First-principles data

NiSn4 in P3121 was studied in BEEF-vdW (remark: doubtful: it includes the strain energy of another functional's geometry), where its formation energy equals -0.03 eV/atom.

Within B1WC, K2NiF4-type calcium orthogermanate is found to have a calculated smallest direct gap of 5.355 eV.

Within MACE-MPA-0 (machine-learned potential), V6GaN in R-3 is found to have a bulk modulus of 131 GPa.

Within r²SCAN, indium(I) selenide in C2/m (+1.2% equibiaxial strain in (100)) is found to have a calculated band gap of 0.00 eV.